{"compound": "F⁻-induced Al–N bond scission in the AlN model cluster Al(OH)F(H₂O)-NHAl(OH)₂(H₂O) in water", "system": "3 additional explicit water molecules, 1 M etchant, pathway in which the metal first binds the incoming group", "method": "r2SCAN-D4/SMD//B3LYP-D4", "remark": "this method missed its lab check; the metal has fewer neighbors than in many solids, so may react far more easily than its film; the metal may hold too few waters; ωB97M-V's barriers on metals are below measured ones; forms with a further bridge, which can be much lower, were left out", "Gibbs energy barrier at 25 °C (largest rise from the reactants or any minimum reached first) [kJ/mol]": 44.0, "log10 of the Eyring rate per bond in s⁻¹ (25 °C, 1 mol/L of etchant)": 5.1}
{"compound": "ordered Hf₀.₅Zr₀.₅O₂", "space_group": "Pc", "system": "S_O, on the O sublattice with 2 Hf and 1 Zr neighbours, average bond length 2.11 Å, total magnetization 0 μB for q = +2 and 1 μB for q = +1, in a metastable structure at q = +1", "method": "HSE", "remark": "a lower electronic state was found; one charge is never the lowest (negative U); one vibration describes it poorly; such values missed their lab check", "Huang Rhys factor (charge +2, from the geometry of charge +1)": 44, "effective phonon energy (charge +2, along the +2/+1 configuration coordinate) [meV]": 58, "Huang Rhys factor (charge +1, from the geometry of charge +2)": 100, "effective phonon energy (charge +1, along the +2/+1 configuration coordinate) [meV]": 26}
{"compound": "amorphous HfO₂ on an amorphous SiO₂ substrate", "system": "O atom (bonded to 1 H at 1.01 Å, 1 Si at 1.65 Å and 1 Hf at 2.24 Å; bonded to the added H; 0.2 Å into the amorphous HfO2 from the interface) at interstitial H (charge +1; 0.1 Å into the amorphous SiO2 from the interface) in a stack", "method": "HSE06 ΔSCF", "remark": "atoms' shifts narrowly missed their lab check; one small model of the interface", "core-level O 1s binding-energy shift (relative to the same atom without the defect) [eV]": 2.54}
{"compound": "R3m phase of InGaZnO₄ with tungsten impurities occupying 4% of the gallium lattice sites (4.9×10²⁰ per cm³)", "system": "Ga and Zn separated into different layers, periodic neutral dopants, undoped r2SCAN lattice parameters, site sym. 3m, w/o SOC", "method": "LAK on r2SCAN geometries", "remark": "the same calculation in HSE06 missed its lab check; another form is close in energy, and other methods may prefer it", "rise of the absorption edge (undoped host with as many electrons in rigid bands) [eV]": 0.766, "optical effective mass (undoped host with as many electrons in rigid bands) [m_e]": 0.359, "unscreened plasma energy (undoped host with as many electrons in rigid bands) [eV]": 1.37}